Simulation summary

Formula, Space group, System, Functional, Remark, Result, lab value
trigonal HfZrTi2S8, P3m1, -, r²SCAN+D3(BJ), -, lowest ω_opt(Γ) (< 0 if imaginary) 20.66 1/cm, -
Ag2CuSbTe4, I-42m, -, DFT-LDA, -, lowest ω_opt(Γ) (< 0 if imaginary) 38.86 1/cm, -
hexagonal La2S2HF, P-6m2, -, GGA-PBEsol, -, compression modulus 91 GPa, -
trigonal CaMg5As4, P-3m1, (10-10)-plane biaxial strain: -3%, r²SCAN-L, -, strain energy 13.41 meV/atom; mean in-plane stress (negative in compression) -3.545 GPa, -
In7Sn2, P-31m, "+1.6% biaxial strain in the (11-20) plane, other dimensions held", HSE12s, doubtful, mean density of states in a window of roughly ±0.2 eV centred on EF 0.422 states/eV per atom, -
Ag2InSnSb2, Cm, -, r²SCAN-L, doubtful, excess enthalpy over a mechanical mixture of Ima2 AgInSb and Ima2 AgSnSb -1.769 meV/atom, -
1:2 ordered perovskite barium calcium tantalate, -, applied [1-100]–[11-20] shear of +1.5%, GGA-PBEsol, -, "theoretical direct gap Eg,dir 3.452 eV", -
Hf2GaAl, Fm-3m, -, GGA-PBEsol, -, lowest ω_opt(Γ) (< 0 if imaginary) 107.2 1/cm, -
In2AlBSb4, Amm2, -, PET-OMat-S (machine-learned potential), -, θD^el 227.6 K, -
orthorhombic Ag5Cu, Pmmm, -, GGA-PBEsol, -, mean density of states in a window of roughly ±0.2 eV centred on EF 0.265 states/eV per atom, -
rhombohedral Sc5Al2N7, R-3m, (0001)-plane biaxial strain: +1%, GGA-PBEsol, without LO-TO splitting, highest Γ-point phonon frequency 700 1/cm, -
γ-Ge2SiN4, -, "+3% (111) biaxial strain, out-of-plane dimension fixed", r²SCAN, -, "theoretical direct gap Eg,dir 1.839 eV", -
tetragonal Y2RuAl, P4/mmm, -, GGA-PBEsol, -, mean density of states in a window of roughly ±0.2 eV centred on EF 0.529 states/eV per atom; Fermi-surface average of vF 4.724 10⁵ m/s; G_VRH 42.56 GPa; modulus of elasticity (Hill average) 109.9 GPa; elastic stiffness c11 153.4 GPa; elastic stiffness c12 63.26 GPa, -
MgCuZnCdSe4, I-4, -, MACE-MPA-0 (machine-learned potential), -, G_VRH 16.01 GPa; modulus of elasticity (Hill average) 42.97 GPa; maximum zone-centre vibrational frequency of the computational cell 242.9 1/cm; excess enthalpy over a mechanical mixture of I-42m MgCuZn2Se4 and I-42m MgCuCd2Se4 0.085 meV/atom; ν_VRH 0.342; longitudinal wave velocity of the polycrystalline aggregate 3.776 km/s, -
orthorhombic Zn3CdO4, Pmmm, -, WC, -, mean density of states in a window of roughly ±0.2 eV centred on EF 0.058 states/eV per atom, -
monoclinic Cd2Ge2AsP2Sb, C2, lattice parameters set to Cd2Sn2AsP2Sb values, r²SCAN, without LO-TO splitting, highest Γ-point phonon frequency 279 1/cm, -
monoclinic WSnPtS6, Cm, -, BEEF-vdW, -, mean atomic volume 23 Å^3/atom, -
trigonal hafnium tungstate (HfW2O8), P-3m1, (0001)-plane biaxial strain: +1.6%, optB88-vdW, doubtful: it relaxed to a cell whose proportions differ from the given one's by over 8%, strain energy 1.391 meV/atom; mean in-plane stress (negative in compression) 0.916 GPa, -
rhombohedral InGa4P3Sb2, R3m, "+3% (0001) biaxial strain, out-of-plane dimension fixed", r²SCAN, without LO-TO splitting, highest Γ-point phonon frequency 344 1/cm, -
CuAu-ordered AlGaN2, -, -, LDA+SOC, -, theoretical band-gap energy 3.0 eV, -
monoclinic HfIn5Pt4, C2/m, -, HSE, -, mean atomic volume 20 Å^3/atom, -
monoclinic Na2MgZrS4, P2/m, -, r²SCAN, -, ρ 2.987 g/cm^3; average nearest-neighbor distance 2.642 angstrom; cell parameter a 6.510 angstrom; cell length b 3.771 angstrom; lattice constant c 6.909 angstrom; lattice parameter β (conventional cell) 108.3 deg, -
tetragonal aluminium arsenide (AlAs), P4/nmm, -, HSE, -, theoretical band-gap energy 0.7 eV, "AlAs (zincblende, F-43m): band gap 2.13 eV (300 K)"
Ni5PtCo2, I4/mmm, -, EAM (force field), -, transverse acoustic velocity vT in polycrystalline form 2.562 km/s; θD^el 382.5 K, -